Simulation summary

Compound & Symmetry & Theory & V/N [Å³/atom] \\
\hline
CuPt-ordered Ga2PAs & No. 160 & GGA-PBE & 22.6 \\